Ti5Si3 (space group P63/mcm), Br migration by the interstitial mechanism, in the slowest direction, within the (001) plane / RPBE + harmonic transition-state theory on rescaled r2SCAN geometries and vibrations (remark: not checked against measurements; one saddle of the network is mostly a move of host atoms, with an assumed prefactor) / log10 diffusivity (m²/s, T = 100 °C) -88.1 / log10 diffusivity (m²/s, T = 400 °C) -51.1 / log10 diffusivity (m²/s, T = 800 °C) -33.9 / activation energy for diffusion from the Arrhenius slope at 400 °C 6.15 eV / log₁₀ of the diffusivity prefactor in m²/s at 400 °C -5.1
hexagonal Pd2Si (palladium silicide) (space group P-62m, hexagonal), diffusion of interstitial C, in the slowest direction, within the (001) plane / RPBE + harmonic transition-state theory on rescaled r2SCAN geometries and vibrations (remark: not checked against measurements; one saddle of the network is mostly a move of host atoms, with an assumed prefactor; one hop wasn't confirmed by a DFT saddle, so a barrier may be higher) / log10 diffusivity (m²/s, T = 100 °C) -24.3 / log10 diffusivity (m²/s, T = 400 °C) -16.4 / log10 diffusivity (m²/s, T = 800 °C) -12.8 / activation energy for diffusion from the Arrhenius slope at 400 °C 1.31 eV / log₁₀ of the diffusivity prefactor in m²/s at 400 °C -6.7